Computed values

ordered In$_{0.125}$Al$_{0.875}$N (space group Cm), Ag at the Al position, alloy with ordered site occupancy, 2a crystallographic site with 4 adjacent nitrogen atoms, 1.91 Å away on average
functional: r2SCAN
nearest-neighbor Ag-N distance (charge state -1): 2.16 angstrom
Ag off-site displacement, q = -1: 0.03 angstrom
nearest-neighbor Ag-N distance (charge state -2): 2.27 angstrom
Ag off-site displacement, q = -2: 0.13 angstrom

beta-Si3N4 (space group P63/m), Ag on Si's site
functional: DD-RSH-CAM
nearest-neighbor Ag-N distance (charge state +1): 1.93 angstrom
Ag off-site displacement, q = +1: 0.53 angstrom
nearest-neighbor Ag-N distance (charge state 0): 1.99 angstrom
Ag off-site displacement, q = 0: 0.17 angstrom
nearest-neighbor Ag-N distance (charge state -1): 2.01 angstrom
Ag off-site displacement, q = -1: 0.16 angstrom